DFT results

Q: What does DFT (LDA) give for rubidium vanadium telluride (Rb₃VTe₄) [I4̄3m, no. 217] (remark: without LO-TO splitting)?
A: The highest-frequency Γ mode without LO–TO splitting is 305 cm^-1.

Task: estimate the PET-OMAD-S (machine-learned potential) result for lithium silver scandium selenide (Li₃AgSc₄Se₈) [P3̄m1, no. 164] (on the lattice of Li3AgLu4Se8).
Answer: elastic tensor component C44 16.05 GPa, Poisson's ratio νH in the Hill approximation 0.242, longitudinal wave velocity of the polycrystalline aggregate 3.919 km s⁻¹, polycrystalline transverse sound velocity 2.286 km s⁻¹ and θD from the mean sound velocity 270.8 K

Q: What does rev-vdW-DF2 give for Sc₄Se₃Te₃ [R3̄m, no. 166] (-1.5% biaxial strain in the (0001) plane)?
A: The atomic volume is 26.1 A^3/atom.

Task: estimate the r2SCAN+rVV10 result for RbLi₂BrCl₂ [Immm, no. 71] (+1.6% uniaxial strain along [010]).
Answer: computed bandgap energy 5.57 eV

Task: estimate the SevenNet-l3i5 (machine-learned potential) result for molybdenum cobalt boride (MoCoB₂) [Pnma, no. 62].
Answer: atomic volume 9.3 A^3/atom

Q: What does DFT (r2SCAN) give for IrPtGe₂Si₂ [R3̄m, no. 166] (+2.4% biaxial strain in the (0001) plane) (remark: doubtful)?
A: The strain energy is 10.30 meV per atom.

Q: What does PET-OMat-S (machine-learned potential) give for intermetallic Na₂K₂ZnBi₂ [R3̄m, no. 166]?
A: The lowest optical-branch frequency at the BZ center (negative for an imaginary mode) is 11.41 cm^-1.

Q: What does DFT (PBEsol) give for wurtzstannite copper zinc tin sulphide (-1.2% biaxial strain in the (010) plane) (remark: doubtful: the gap is so narrow that the bands may be crossed or inverted)?
A: The computed Eg^dir is 0.086 eV.

Q: What does PET-OMat-S (machine-learned potential) give for Co3Cu [P-6m2] (+1.6% biaxial strain in the (0001) plane)?
A: The atomic volume is 11.3 A^3/atom.

Task: estimate the DFT (LDA) result for ZrGeSi₄N₈ [I4̄, no. 82] (remark: doubtful: it includes the strain energy of another functional's geometry).
Answer: ΔEf -1.19 eV per atom

Task: estimate the SCAN result for dicesium oxide (Cs₂O) [Pnma, no. 62].
Answer: ΔE relative to R3̄m 54.52 meV per atom

Q: What does DFT (r2SCAN) give for Sn₃STe₂ [Cm, no. 8] (remark: doubtful: two programs disagree under PBEsol)?
A: The avg. NN distance rNN is 2.874 Å.

Task: estimate the DFT (r2SCAN) result for indium gallium phosphide (In₄GaP₅) [I4̄, no. 82].
Answer: atomic volume 24.5 A^3/atom

Q: What does rVV10 give for C₈H₁₀N₂O₆ [P1, no. 1] (+2.4% uniaxial strain along [100], other dimensions held)?
A: The computed Eg^dir is 2.875 eV.

Task: estimate the hybrid DFT (HSE06) result for GaAl₄N₂P₃ [I4̄m2, no. 119] (+1% uniaxial strain along [001], other dimensions held).
Answer: computed bandgap energy 0.56 eV

Q: What does DFT (r2SCAN) give for Cu₂HgSnS₂Te₂ [Fmm2, no. 42]?
A: The N(E) within ~0.2 eV of EF is 0.084 states/eV per atom.